Within DFT-r2SCAN, a neutral Cu vacancy (next to 3 Al, 6 Cu and 3 Pt) in PtCu3Al in R3m (35-atom cell) is found to have an average nearest-neighbor outward relaxation at the defect site of -0.013 angstrom and a largest atomic shift in the host crystal of 0.029 angstrom. A neutral vacancy on the Ge sublattice (VGe) in Ca2GeIn2Sr in Cmcm (36-site supercell) was studied in DFT-r2SCAN, where its average nearest-neighbor outward relaxation at the defect site equals 0.093 angstrom and its largest atomic shift in the host crystal equals 0.184 angstrom. Within r2SCAN+D3(BJ), neutral antisite Te on the Ga sublattice (TeGa) (site 2 of 3) in Ga3In5Se7Te in P3m1 (48-site supercell) is found to have an average nearest-neighbor outward relaxation at the defect site of 0.369 angstrom and a largest atomic shift in the host crystal of 0.588 angstrom. A neutral vacancy on the S sublattice (VS) (site 3 of 6) in HfS6Se2Zr3 in P1 (24-site supercell) was studied in r2SCAN+D3(BJ), where its average nearest-neighbor outward relaxation at the defect site equals 0.073 angstrom and its largest atomic shift in the host crystal equals 0.127 angstrom.